Calculated properties

Crystal; Symmetry; Case; Method; Remark; Result; experiment
ditantalum pentoxide; Cmmm, orthorhombic; antimony substitutional on tantalum (Sb_Ta), sublattice concentration 1/8; LDA; doubtful: it includes the strain energy of another functional's geometry; substitution energy 5.34 eV; -
Ni3ZnAl2; P4/mmm, tetragonal; lead substitutional on aluminum (Pb_Al), sublattice concentration 1/8; PBEsol; -; substitution energy 2.91 eV; -
KCuS(0 0 1) surface; Pnma, orthorhombic; d_slab = 9.3 Å; PBEsol+D3; -; electron affinity 2.05 eV; -
Y2IrRh3Ge4; C222, orthorhombic; indium substitutional on germanium (In_Ge) (next to 1 Ge and 4 Rh), sublattice concentration 1/12; TM; -; density of states within about 0.4 eV of the Fermi level 0.446 states/eV per atom; -
CuBS2; I-42d, tetragonal; -; PBEsol; -; volume 13.8 Å³ per atom; -
Fe2Al; -; (0001) thin film, slab thickness ca. 10 Å, Miller indices {111} referred to the underlying cubic lattice; PBEsol; -; "lattice constant a 4.005 Å; mean distance to the nearest neighbour 2.366 Å; height between the outermost atoms 8.776 Å"; -
CuPS; Pnma; neutral S-on-P antisite, 24-atom cell; HSE06; -; density of states within about 0.4 eV of the Fermi level 0.060 states/eV per atom; -
Sn3CuO4; Amm2, orthorhombic; -; r²SCAN+SOC; -; density of states within about 0.2 eV of the Fermi level 0.220 states/eV per atom; -
Zr4CO; Pnc2; neutral C vacancy, 24-atom cell; r2SCAN; -; "mean outward shift of the defect site's first shell of neighbours 0.047 Å; largest shift of a host atom 0.082 Å"; -
MgScZnIn; F-43m, cubic; -; PBEsol; -; calculated band gap 0.00 eV; -
Ca2LaYAg2Te6; C2/m; -; PBEsol; -; mean electron mass 0.78 electron masses; -
1T-HfS2; P-3m1; -; PBEsol; -; "calculated widest gap near the Fermi level 0.999 eV; calculated gap between filled and empty levels 0.999 eV"; band gap 1.96 eV (n-type)
TaAu5; P-62m; -; PBEsol; -; volume 16.9 Å³ per atom; -
LiBa4Bi3O12; Im-3m; -; PBEsol; -; calculated band gap 0.46 eV; -
PbSnS2(0 1 0) surface; C2/m, monoclinic; d_slab = 4.1 Å; PBEsol; -; ionization potential 4.82 eV; -
In3Bi3Se3S5; P1; -; HSE06; doubtful: it includes the strain energy of another functional's geometry; energy of formation -0.39 eV per atom; -
LaYBC2(1 0 0) surface; I4mm, tetragonal; d_slab = 11.2 Å; WC; -; calculated band gap 0.00 eV; -
Sc8AgGa2; C2/m, monoclinic; neutral scandium vacancy (V_Sc) (13-fold site), periodic cell with 33 atoms; HSE06; doubtful: a label or description may not fit the structure that was computed; density of states within about 0.4 eV of the Fermi level 0.787 states/eV per atom; -
AlBN2; R3m, rhombohedral; neutral aluminum vacancy (V_Al), 64 atoms per supercell, pure elements as reference; MACE-MPA-0+D3(BJ) (machine-learned potential); -; defect formation energy 4.87 eV; -
NbNi(1 1 0) surface; P4/mmm, tetragonal; d_slab = 5.7 Å; LDA; -; work function 4.32 eV; -
Pt5PbSi; P4/mmm; Ga substituting for Si, 1 in 4; PBEsol; -; density of states within about 0.4 eV of the Fermi level 0.312 states/eV per atom; -
A15 Nb3Te; -; -; AM05; -; density of states within about 0.4 eV of the Fermi level 0.510 states/eV per atom; -
Cr8N(1 0 0) surface; P42/mnm, tetragonal; d_slab = 8.2 Å; HSE06; -; density of states within about 0.2 eV of the Fermi level 0.533 states/eV per atom; -
Na2CoF2Cl2; C2/m, monoclinic; selenium substitutional on chlorine (Se_Cl), sublattice concentration 1/8; PBEsol; doubtful: the moment doesn't fit the electron count, so bands are partly filled on this k-mesh; "net spin moment of the cell 12.34 μB; largest spin moment on one atom 2.576 μB"; -